Computed values

With DFT-r2SCAN, we obtain for Moᵢ diffusion in zinc-blende GaAs (2+ charge state, unpaired electrons: 2) (remark: If the spin changes on the way, to 4 unpaired electrons, the barrier in r2SCAN could be as low as 1.17 eV; If the spin changes on the way, to 4 unpaired electrons, the barrier in HSE06 could be as low as 1.20 eV) a ΔEm for three-dimensional migration of 1.45 eV.
Calculations on Zrᵢ diffusion in corundum Al₂O₃ (4+ charge state) with DFT-r2SCAN (remark: 2 of the search's elastic bands or relaxations gave no result, which could hide a lower path; this method missed its lab check) yield a ΔEm for three-dimensional migration of 4.26 eV.
With DFT-r2SCAN, we obtain for Fᵢ diffusion in rutile TiO₂ (1+ charge state) (remark: At the highest saddle the closed shell isn't the lowest electronic state) a migration energy (Em) parallel to [1 1̄ 0] of 2.44 eV and an upper-bound estimate of the three-dimensional migration energy barrier of 2.62 eV.
Calculations on S migration by the vacancy mechanism in ZnSe (F-43m) (zinc-blende, on Se's site, paired with a vacancy of Se, charge +2) with DFT-r2SCAN yield a ΔEm for 3D migration of 1.81 eV and a highest transition-state energy among solute hops of 1.81 eV.
With DFT-r2SCAN, we obtain for diffusion of silicon-site aluminum via silicon vacancies in 4H-SiC (2- charge state, unpaired electrons: 3) (remark: The lowest form has the vacancy as far from the guest as the definition allows, so they may repel, and be kept together only by the definition; If the spin changes on the way, to 1 unpaired electrons, the barrier in r2SCAN could be as low as 3.64 eV; The reason under why_null is probably a false alarm) a barrier to migration along the (0 0 1) plane of 3.78 eV, a highest transition-state energy among solute hops of 2.80 eV and an upper-bound estimate of the three-dimensional migration energy barrier of 4.60 eV.
Calculations on diffusion of gallium-site magnesium via gallium vacancies in β-Ga₂O₃ (4- charge state) with DFT-HSE06 (remark: The guest and the vacancy have formal charges of one sign, so they may repel, and be kept together only by the definition; this method missed its lab check) yield an energy barrier to migration along [0 1 0] of 2.02 eV.
With RPA+ on r²SCAN's orbitals, we obtain for Zrᵢ diffusion in diamond-cubic Ge (2+ charge state, unpaired electrons: 2) (remark: r2SCAN's gap at that k-point is only 0.32 eV in one structure, and the RPA is unsure at small gaps) a ΔEm for three-dimensional migration of 1.68 eV.
Calculations on hafnium vacancy (V_Hf) diffusion in polar orthorhombic HfO₂ (4- charge state) with DFT-r2SCAN (remark: not checked against measurements) yield a hopping barrier ΔEm for the shortest site-to-site jump (3.41 Å) of 2.83 eV.
With DFT-r2SCAN, we obtain for Gaᵢ diffusion in wurtzite ZnO (3+ charge state) (remark: In r2SCAN a form with the displaced host atom further from the guest, or the host further rearranged, lies up to 0.3 eV below the lowest compact form; this method missed its lab check) a hopping barrier within the (0 0 1) plane of 1.34 eV.
With DFT-r2SCAN, we obtain for Inᵢ diffusion in wurtzite GaN (3+ charge state) (remark: In r2SCAN a form with the displaced host atom further from the guest, or the host further rearranged, lies up to 0.3 eV below the lowest compact form; this method missed its lab check) a hopping barrier within the (0 0 1) plane of 1.01 eV.
Calculations on Ga migration by the interstitial mechanism in Si (diamond-cubic, charge +1) with CCSD(T) embedded in RPA+ (remark: The program warned of embedding_orbital_count_uncertain) yield a ΔEm for three-dimensional migration of 1.33 eV.
Calculations on Al migration by the interstitial mechanism in BN (hexagonal, charge +1) with RPA+ on HSE06's orbitals (remark: this method missed its lab check) yield a hopping barrier within the (0 0 1) plane of 0.11 eV.